Calculated properties

Mg2CdZn3O6 [P3m1, #156], biaxially strained by -1.6% in the (10-10) plane by DFT-LDA → cell volume per atom 9.6 Å^3/atom
Zn4Si3GeN8 [P1, #1], pressurized to 3 GPa by DFT (PBEsol) → cell volume per atom 10.4 Å^3/atom
Ti2VSi3 [Amm2, #38], pressurized to 4 GPa by PET-OMat-S (machine-learned potential) → cell volume per atom 13.7 Å^3/atom
TiNbMoGa [Cmm2, #35] by DFT (PBEsol) (remark: doubtful: it relaxed to a cell whose proportions differ from the given one's by over 8%) → cell volume per atom 15.8 Å^3/atom